r2SCAN gives perovskite CaPdH3 a NN Pd–H separation of 1.85 Å and a NN Ca–H separation of 2.62 Å.
r2SCAN+rVV10 predicts that CHCl3 in Pnma has a C 2p orbital occupancy per atom of 2.9, a H 1s orbital occupancy per atom of 0.7, a barycentre of the filled part of the H 1s band referenced to the valence band edge E_v of -5.72 eV, a Cl 3p orbital occupancy per atom of 5.1 and a barycentre of the filled part of the Cl 3p band referenced to the valence band edge E_v of -1.77 eV.
r2SCAN predicts that ScAgSn in P-62m has a reflectance at 450 nm of 52 %, a reflectance at 550 nm of 49 %, a reflectance at 633 nm of 53 % and a reflectance at 650 nm of 52 %.
r2SCAN predicts that Mg5Pd6Bi in Cmmm has an average interband ε₂ between 800 and 2500 nm of 37.
r2SCAN+rVV10 gives Na2InPuTe4 in P2/m a principal EFG component V_zz at the In site of 4.68 ×10²¹ V/m², an EFG asymmetry parameter η at the In site of 0.19, an In quadrupolar coupling constant C_Q (absolute value) of 87.4 MHz and a highest In NQR frequency of 14.5 MHz.
r2SCAN gives Ca3SnS4 in P4/mmm a bulk modulus B of 60 GPa.
r2SCAN+rVV10 gives GdPoAt in Pmmn an in-plane electron effective mass of 1.0 m_e, a conduction-band density-of-states effective mass of 1.9 m_e, an effective conduction band density of states (300 K) of 6.6e+19 cm^-3, a splitting between the lowest CB and the next like-spin CB of 0.00 eV, a hole effective mass m_p* of 0.56 m_e and an in-plane m_h* of 0.37 m_e.
r2SCAN+rVV10 predicts that Ba8IrO2 in C2/m has a plasma frequency of 1.28 eV, an rms Fermi velocity ⟨v_F²⟩^(1/2) of 2.44 ×10⁵ m/s, a product of electrical resistivity ρ and carrier mean free path λ of 78.7 ×10⁻¹⁶ Ω m², a minimum plasma frequency of 0.95 eV, a maximum plasma frequency of 1.65 eV and a product of bulk resistivity and mean free path (ρ_0λ) along the optimal axis of 50.8 ×10⁻¹⁶ Ω m².
r2SCAN gives Ti2NbV in F-43m a reflectance at 450 nm of 49 %, a reflectance at 550 nm of 47 %, a reflectance at 633 nm of 49 % and a reflectance at 650 nm of 50 %.
r2SCAN+rVV10 gives Na3Bi2SbTe6 in C2/m a ΔE_hull of 1 meV atom⁻¹, an E_coh per atom of 2.80 eV per atom, a density of 5.96 g cm⁻³ and a formation enthalpy with spin-orbit coupling of -0.560 eV per atom.
r2SCAN+U predicts that spinel Mn2FeO4 in I41/amd has a magnetization of 0.60 T. As measured, Mn2FeO4 (spinel) has a saturation moment per atom of 0.221 μB.
r2SCAN+U gives La2ScVO6 in P21/c an elastic constant C11 of 297 GPa, an elastic constant C12 of 126 GPa, an elastic constant C13 of 125 GPa, an elastic constant C22 of 252 GPa, an elastic constant C23 of 117 GPa and an elastic constant C33 of 258 GPa.
r2SCAN+rVV10 gives HfHTeBr in R3m an ab-plane hole mass of 0.58 m_e and a hole mass parallel to the c-axis of 1.6 m_e.
r2SCAN+rVV10 gives C6H4ClIO in P21/c a C 2p orbital occupancy per atom of 2.7, a barycentre of the filled part of the C 2p band referenced to the valence band edge E_v of -5.04 eV, a H 1s orbital occupancy per atom of 0.6, a barycentre of the filled part of the H 1s band referenced to the valence band edge E_v of -6.51 eV, an O 2p orbital occupancy per atom of 4.6 and a barycentre of the filled part of the O 2p band referenced to the valence band edge E_v of -5.66 eV.
r2SCAN+U predicts that NiGe(BO3)2 in R-3 has a V/N of 8.6 Å³ per atom.
r2SCAN predicts that Ta3Co in Pm-3n has a CIE L* of 86, a redness (a*) of 0.00, a b* coordinate in CIELAB colour space of -1 and a C*_ab of 1.